According to rVV10, LaY2Tl3Se6 [C2/m] (remark: doubtful: it includes the strain energy of another functional's geometry) has an energy of mixing from LaTlSe2 and YTlSe2 in the R-3m structure of 4.199 meV/atom.